Calculated properties

We ran r2SCAN+rVV10 on La3CdN (space group Pm-3m) and found that its D_calc is 6.75 g/cc, its energy above the convex hull of competing phases is 12 meV per atom, its E_coh is 4.61 eV atom⁻¹ and its electronic density of states at the Fermi level N(EF) is 0.77 per eV per atom. When Al3Pt2Si (space group Pn-3m) is calculated with r²SCAN, the D_calc is 8.29 g/cc, the energy above the convex hull of competing phases is 8 meV per atom, the E_coh is 5.36 eV atom⁻¹ and the electronic density of states at the Fermi level N(EF) is 0.31 per eV per atom. We ran r²SCAN on Cs2O3Zr (space group Cmcm) and found that its D_calc is 5.15 g/cc, its energy above the convex hull of competing phases is -70 meV per atom and its E_coh is 5.26 eV atom⁻¹. When it is measured, the density is 5.2 g/cm³ (orthorhombic, theoretical (X-ray) density). We ran r2SCAN+rVV10 on RbSrAu2Sb2 (space group P-6m2) and found that its D_calc is 7.25 g/cc, its energy above the convex hull of competing phases is 10 meV per atom, its E_coh is 3.39 eV atom⁻¹ and its electronic density of states at the Fermi level N(EF) is 0.34 per eV per atom. When ordered Hf0.5Ti0.5Cl2 (space group Cm) is calculated with r2SCAN+D4, the D_calc is 5.00 g/cc and the energy above the convex hull of competing phases is 22 meV per atom. We ran GGA-PBE on Li4TlSe (space group Cmcm) and found that its D_calc is 4.56 g/cc, its energy above the convex hull of competing phases is 38 meV per atom, its E_coh is 2.56 eV atom⁻¹ and its electronic density of states at the Fermi level N(EF) is 0.15 per eV per atom. We ran r2SCAN+rVV10 on Br4OPaTl (space group C2/m) and found that its D_calc is 6.02 g/cc, its energy above the convex hull of competing phases is -22 meV per atom and its E_coh is 4.45 eV atom⁻¹. We ran r2SCAN+rVV10 on Cl4InTl3 (space group Im-3m) and found that its D_calc is 6.64 g/cc, its energy above the convex hull of competing phases is 25 meV per atom and its E_coh is 3.02 eV atom⁻¹. We ran r²SCAN on GeTe (space group P6_3mc) and found that its D_calc is 4.14 g/cc, its energy above the convex hull of competing phases is 109 meV per atom and its E_coh is 3.03 eV atom⁻¹. In experiments on GeTe (R3m), the cohesive energy is 589 kJ/mol (heats of formation). In experiments on GeTe (rhombohedral, low-temperature, R3m), the density is 6.2 g/cm³ (experimental density). When Nb6O26Si4Sr3 (space group Pmn2_1) is calculated with r²SCAN, the D_calc is 4.23 g/cc, the energy above the convex hull of competing phases is 17 meV per atom and the E_coh is 6.58 eV atom⁻¹. When BNbS (space group P-3m1) is calculated with r2SCAN+rVV10, the D_calc is 5.33 g/cc, the E_coh is 6.44 eV atom⁻¹ and the electronic density of states at the Fermi level N(EF) is 0.20 per eV per atom. We ran r²SCAN on Zn2(SO4)S (space group I-42d) and found that its D_calc is 3.61 g/cc, its energy above the convex hull of competing phases is 55 meV per atom and its E_coh is 3.89 eV atom⁻¹. We ran r²SCAN on B2MgS4 (space group I-4) and found that its D_calc is 2.51 g/cc, its energy above the convex hull of competing phases is 42 meV per atom and its E_coh is 4.49 eV atom⁻¹. We ran r2SCAN+rVV10 on K2O3Pb (space group Cmc2_1) and found that its D_calc is 5.09 g/cc, its energy above the convex hull of competing phases is 46 meV per atom and its E_coh is 3.67 eV atom⁻¹. When Ba2H4Rh (space group I4/mmm) is calculated with r²SCAN, the D_calc is 5.05 g/cc, the energy above the convex hull of competing phases is -14 meV per atom, the E_coh is 3.32 eV atom⁻¹ and the electronic density of states at the Fermi level N(EF) is 0.32 per eV per atom. We ran r²SCAN on BaPt2Ra3 (space group R3m) and found that its D_calc is 6.88 g/cc, its energy above the convex hull of competing phases is 1 meV per atom, its E_coh is 3.63 eV atom⁻¹ and its electronic density of states at the Fermi level N(EF) is 0.43 per eV per atom. When BaHg2Li3 (space group P6/mmm) is calculated with GGA-PBEsol, the D_calc is 6.50 g/cc and the electronic density of states at the Fermi level N(EF) is 0.42 per eV per atom. We ran r²SCAN on Na2Be2AsP (space group Pmma) and found that its D_calc is 2.63 g/cc and its E_coh is 3.23 eV atom⁻¹. When Ag2Cl6Zn (space group C222) is calculated with r2SCAN+rVV10, the D_calc is 3.92 g/cc, the energy above the convex hull of competing phases is 22 meV per atom, the E_coh is 2.60 eV atom⁻¹ and the electronic density of states at the Fermi level N(EF) is 0.21 per eV per atom. We ran r2SCAN+rVV10 on kesterite-type Cu2SiTe4Zn and found that its D_calc is 5.80 g/cc, its energy above the convex hull of competing phases is 6 meV per atom and its E_coh is 3.31 eV atom⁻¹. Experiment gives Cu2SiTe4Zn (tetragonal) a density of 5.795 g/cm³ (from X-ray cell). When Ca2I3InTe2 (space group P3m1) is calculated with r2SCAN+rVV10, the D_calc is 4.48 g/cc, the energy above the convex hull of competing phases is 18 meV per atom and the E_coh is 3.45 eV atom⁻¹. When CoGe3La (space group I4mm) is calculated with r²SCAN, the D_calc is 7.43 g/cc, the energy above the convex hull of competing phases is -52 meV per atom, the E_coh is 4.63 eV atom⁻¹ and the electronic density of states at the Fermi level N(EF) is 0.35 per eV per atom. When SeTi (space group P-6m2) is calculated with r²SCAN, the D_calc is 6.16 g/cc, the energy above the convex hull of competing phases is -21 meV per atom, the E_coh is 4.89 eV atom⁻¹ and the electronic density of states at the Fermi level N(EF) is 0.17 per eV per atom. We ran vdW-DF-cx on H2Li2Pd (space group I4/mmm) and found that its D_calc is 4.15 g/cc, its energy above the convex hull of competing phases is -17 meV per atom and its electronic density of states at the Fermi level N(EF) is 0.08 per eV per atom.